ordered Ge0.25Si0.75O2 (Cmmm), -1.5% equibiaxial strain in (010) by HSE06@PBE => calculated direct band gap 5.928 eV
CdMnSe2 (Cm) by rev-vdW-DF2+U => magnetic moment 0.00 Bohr magnetons per atom
3C-SiC (F-43m) by rVV10 => energy per atom referenced to the P-6m2 structure -1904 meV/atom
InAlB2Sb4 (Cm), -3% equibiaxial strain in (001) by DFT-PBE => electronic DOS in a window of about ±0.2 eV centered on the Fermi energy 0.145 states/eV per atom
K2LiV3F12 (R-3m) by PBE+U => enthalpy of formation -3.21 eV per atom
Cd6S3SeTe2 (P3m1) by hybrid DFT (HSE06) => calculated energy gap 0.86 eV
ordered AlAs0.5Sb0.5 (Pmn21), under uniaxial strain of -4.5% in the [010] direction by DFT-PBEsol (remark: doubtful) => mean high-frequency relative permittivity 11.17, long-wavelength index of refraction (isotropic average) 3.342
copper(II) selenide (CuSe) (P4/nmm), under uniaxial strain of -0.75% in the [100] direction by PBE+D3(BJ) => wavenumber of the lowest-lying optical phonon at the Brillouin zone centre (negative if imaginary) 112.7 cm⁻¹
La2CaMoO6 (R-3) by DFT-PBE => ρ 5.872 g/cm3, mean nearest-neighbour distance 2.138 Å, a 5.978 Å, unit-cell parameter c 13.97 Å, mean distance between the calcium site and the 6 closest atoms 2.314 Å
Sn3Pb2Si (Cm) by DFT (r2SCAN) => mean atomic volume 34.4 Å³/atom
tin monoxide (SnO), nanosheet, +1.2% uniaxial strain along the shortest lattice vector by DFT (r2SCAN) => calculated direct band gap 3.619 eV
NbReS4, sheet by HSE06@PBE => EA 4.26 eV
VNiSi (F-43m) by LDA (VWN) => electronic DOS in a window of about ±0.2 eV centered on the Fermi energy 1.389 states/eV per atom, mean Fermi velocity ⟨vF⟩ 1.448 10⁵ m/s, spin polarization near the Fermi level 71.21 %, max. atomic spin moment ms 0.627 μ_B
ordered Bi2Se1.5Te1.5 (Pm) by MACE-MPA-0+D3(BJ) (machine-learned potential) => wavenumber of the lowest-lying optical phonon at the Brillouin zone centre (negative if imaginary) 14.50 cm⁻¹
sodium metasilicate (Na2SiO3) (Cmc21), +2% equibiaxial strain in (010) by PET-OMAD-S (machine-learned potential) => energy difference ΔE with respect to the unstrained lattice 3.560 meV/atom, mean in-plane stress σ∥ (positive = tensile) 2.106 GPa
ordered KCl0.5Br0.5 (P4/mmm) by LAK (remark: doubtful: it includes the strain energy of another functional's geometry) => relative energy vs. C2/m ordering 6.118 meV/atom
InGa2As2Sb (P3m1), -1% equibiaxial strain in (10-10) by DFT (LDA) => unit-cell parameter c 10.15 Å, ρ 5.707 g/cm3, mean nearest-neighbour distance 2.496 Å, distance from arsenic to the closest atom in its first coordination shell 2.408 Å, maximum distance from As to its first-shell neighbors 2.601 Å, εzz (z normal to the (10-10) plane) 0.742 %
aluminum antimonide (AlSb) by DFT-PBE => ρ 4.081 g/cm3, mean nearest-neighbour distance 2.699 Å, a 6.232 Å, mean distance between the aluminum site and the 4 closest atoms 2.699 Å; vs measured: density = 4.26 g/cm³ (300 K), a = 6.136 Å (sphalerite, 298 K)
wurtzite gallium phosphide, +0.8% equibiaxial strain in (10-10) by DFT (LDA) => hole effective mass mh* harmonically averaged over directions 0.211 m0; vs measured: unstrained GaP (F-43m): hole mass = 0.5 m_e (mean value)
NaZn2Ge2 (I4/mmm), using the SrZn2Ge2 cell parameters by r2SCAN+rVV10 => electronic DOS in a window of about ±0.2 eV centered on the Fermi energy 0.225 states/eV per atom
Co3InN (Pm-3m), +1% uniaxial strain along [111] by SevenNet-l3i5 (machine-learned potential) => mean atomic volume 11.5 Å³/atom
phosphorus pentaselenide (P2Se5) (Fdd2), +1.2% equibiaxial strain in (100) by optB88-vdW (remark: doubtful: the gap is so narrow that the bands may be inverted) => average electron effective mass 0.67 m0
Ag5AuIn2 (C222), under uniaxial strain of -0.8% in the [010] direction by LAK (remark: doubtful: the k-mesh, or the interpolation on it, may be too coarse) => electronic DOS in a window of about ±0.2 eV centered on the Fermi energy 0.289 states/eV per atom
Sn4C3Ge (P3m1), +0.75% equibiaxial strain in (11-20) by PW91 => calculated energy gap 0.00 eV